First-principles data

formula	space group	functional	net magnetic moment [μB/atom]
Sc2SnN (scandium tin nitride)	P63/mmc, No. 194	r2SCAN meta-GGA	0.00